crystal & space group & theory & mean atomic volume [Å³/atom] \\
\hline
HfZr$_3$O$_8$ & P$\bar{4}$2m, no. 111 & r2SCAN & 11 \\
Na$_5$In$_4$I$_9$ & I4/mmm, no. 139 & r2SCAN+rVV10 & 37 \\
HfZr$_2$N$_3$ & P$\bar{3}$m1, no. 164 & r2SCAN & 12 \\
AuTi$_3$Cl$_5$ & Cm, no. 8 & rev-vdW-DF2 & 19 \\